We ran r2SCAN+rVV10 on the reaction [C7H5O2]* + MoO2Cl2 → Cl* + [C7H5O2]MoO2Cl at a full inhibitor layer of benzoic acid (bound by PhCOOH + OH* → C7H5O2* + H2O; 3.4 per nm²) on amorphous SiO2 surface with an OH density of 4.1 nm⁻² (1.45 nm² cell) (remark: not checked against measurements; one patch of a glass that a learned potential made; the slab has a lower form) and found that its reaction energy including product desorption, relative to the separated reactants is 0.66 eV.
When the reaction C5H5N* + H2O → C5H5NO + 2 H* at a full inhibitor layer of pyridine (bound by pyridine → C5H4N* + H*; 2.0 per nm²) on a-MoO3 with 4.1 OH/nm² (Mo native oxide model) (1.46 nm² cell) is calculated with HSE06-D3(BJ)//r2SCAN+rVV10 (remark: r2SCAN+rVV10 missed its lab check on layers' densities and losses; one patch of a glass that a learned potential made), the reaction energy including product desorption, relative to the separated reactants is 1.37 eV and the energy of the separated products relative to the separated reactants, with surface annealing is 1.05 eV.
When the reaction O-H* + Hf(NMe2)4 → O-Hf(NMe2)3* + HNMe2 (Hf(NMe2)4 = tetrakis(dimethylamido)hafnium) at a full inhibitor layer of (dimethylamino)trimethylsilane (bound by SiMe3(NMe2) + H* → SiC3H9* + C2H7N; 3.4 per nm²), less one molecule per cell, on (2×1)-reconstructed Si(100) with each dimer capped by one OH and one H (OH groups all on the same side of the row) (1.18 nm² cell) is calculated with HSE06-D3(BJ)//r2SCAN+rVV10 (remark: not checked against measurements), the energy change of reaction from isolated reactants to adsorbed products is -1.48 eV and the reaction energy including product desorption, relative to the separated reactants is -1.58 eV.
We ran rev-vdW-DF2//r2SCAN+rVV10 on the reaction [C4H9S]* + Ru(acac)2(CO)2 → [C4H9S]Ru(acac)2(CO)* + CO (Ru(acac)2(CO)2 = bis(acetylacetonato)dicarbonylruthenium) at a full inhibitor layer of butanethiol (bound by BuSH → C4H9S* + ½ H2; 5.6 per nm²), less one molecule per cell, on bare TiN(100) (1.78 nm² cell) (remark: not checked against measurements; the reference layer relaxed to a lower form) and found that its reaction energy including product desorption, relative to the separated reactants is 3.54 eV.